Simulation summary

When unstrained CaSe (NaCl type, Fm-3m) is measured, the smallest direct gap is 4.9 eV (single crystal, 2 K, direct gap at X point). At the TASK level, rock-salt CaSe ([111] axis strained uniaxially by +1.5%) (remark: doubtful: the run may have ended in a false, metastable or unconverged electronic or spin state) shows a computed minimum direct band gap of 4.375 eV.
According to PBEsol, BIr2LaZn2 [P4/mmm] has a ρ(300 K) of 24 μΩ-cm.